rev-vdW-DF2 with spin-orbit coupling run on 5-layer MoS2 slab with the stacking sequence AbA-CaC-AcA-CbC-BcB, sites lettered from the bottom, anions in capitals (remark: not checked against measurements) finished: Γ-point valence band edge referenced to the upper vacuum level = -5.570 eV, layer-projected weight of the valence band maximum (VBM) on layer 1 from the bottom = 4 %, layer-projected weight of the valence band maximum (VBM) on layer 2 from the bottom = 17 %, layer-projected weight of the valence band maximum (VBM) on layer 3 from the bottom = 33 %, layer-projected weight of the valence band maximum (VBM) on layer 4 from the bottom = 36 %, layer-projected weight of the valence band maximum (VBM) on layer 5 from the bottom = 9 %
optB86b-vdW run on a 6-layer stack of MoSe2 in AbA BcB CaC AbA BcB CaC stacking, sites lettered from the bottom, anions in capitals (remark: not checked against measurements) finished: VBM energy with the top-side vacuum level set to zero = -5.267 eV, conduction-band minimum (CBM) measured from the upper-surface vacuum level = -4.428 eV
r²SCAN+rVV10 run on α-phase In2Se3 monolayer, at +2% biaxial strain, relaxed from a polar start, fourfold metal below and sixfold above (remark: not checked against measurements) finished: Ev relative to the top-surface vacuum level (maximum at k = 0.35 × ΓM from Γ) = -6.808 eV, zone-center conduction-band minimum (CBM) measured from the upper-surface vacuum level = -5.694 eV
r²SCAN+rVV10 run on bilayer of GaSe-type In2SSe (S-In-In-Se from the bottom) on InSe in AbbA CaaC stacking, sites lettered from the bottom, anions in capitals, strained to a common lattice (remark: not checked against measurements) finished: VB maximum position w.r.t. the vacuum above the slab (at 0.15 of the Γ→K segment) = -5.956 eV, layer-projected weight of the valence band maximum (VBM) on layer 1 from the bottom = 55 %, layer-projected weight of the valence band maximum (VBM) on layer 2 from the bottom = 45 %, zone-center conduction-band minimum (CBM) measured from the upper-surface vacuum level = -4.395 eV, CBM weight on layer 1 from the bottom = 25 %, CBM weight on layer 2 from the bottom = 75 %
rev-vdW-DF2 run on a 5-layer stack of BN in Ab Bc Ca Ab Ba stacking, sites lettered from the bottom, anions in capitals (remark: not checked against measurements) finished: VBM energy with the top-side vacuum level set to zero = -5.617 eV, conduction-band minimum (CBM) measured from the upper-surface vacuum level = -1.752 eV
r²SCAN+rVV10 run on 4-layer stack of H-MoTe2 in AbA BcB CaC AbA stacking, sites lettered from the bottom, anions in capitals (remark: not checked against measurements) finished: Γ-point valence band edge referenced to the upper vacuum level = -5.063 eV, layer-projected weight of the valence band maximum (VBM) on layer 1 from the bottom = 2 %, layer-projected weight of the valence band maximum (VBM) on layer 2 from the bottom = 21 %, layer-projected weight of the valence band maximum (VBM) on layer 3 from the bottom = 53 %, layer-projected weight of the valence band maximum (VBM) on layer 4 from the bottom = 24 %, conduction band minimum at 0.60 of the way along Γ–K relative to the top vacuum level = -4.056 eV
HSE06 on r²SCAN+rVV10 geometries run on a 5-layer stack of GaSe in AbbA BccB CaaC AbbA BccB stacking, sites lettered from the bottom, anions in capitals (remark: not checked against measurements) finished: Γ-point valence band edge referenced to the upper vacuum level = -5.698 eV, layer-projected weight of the valence band maximum (VBM) on layer 1 from the bottom = 7 %, layer-projected weight of the valence band maximum (VBM) on layer 2 from the bottom = 23 %, layer-projected weight of the valence band maximum (VBM) on layer 3 from the bottom = 33 %, layer-projected weight of the valence band maximum (VBM) on layer 4 from the bottom = 27 %, layer-projected weight of the valence band maximum (VBM) on layer 5 from the bottom = 10 %
optB86b-vdW run on WS2/MoS2/WS2 trilayer with AbA BcB CbC stacking (bottom to top), sites lettered from the bottom, anions in capitals, strained to a common lattice (remark: not checked against measurements) finished: VBM energy with the top-side vacuum level set to zero = -5.498 eV, conduction-band minimum (CBM) measured from the upper-surface vacuum level = -4.350 eV